Calculated properties

YCuTe2 (space group P3m1)
functional: r2SCAN
remark: without LO-TO splitting
top optical phonon: 184 cm-1